PBEsol run on Rb3AuI2 (100) (space group I4/mmm, #139), 5.1 Å film finished: ionisation energy = 5.13 eV
r2SCAN run on B2 CoSi, In dopant on a Co site (InCo), 1 in 16 finished: substitutional energy = 6.45 eV
vdW-DF2 run on Co3PdNi2 (101) (space group P4/mmm, #123), 4.9 Å film (remark: doubtful: it includes the strain energy of another functional's geometry) finished: E_surf = 1.51 J/m²
HSE06 run on ordered Hg0.5Zn0.5S0.75Se0.25 (space group Cm, #8) finished: formation energy from the elements = -0.58 eV/atom